Task: estimate the MACE-MPA-0 (machine-learned potential) result for NbWCo4 [F-43m] (-0.75% uniaxial strain along [110]).
Answer: volume 12.3 Å³/atom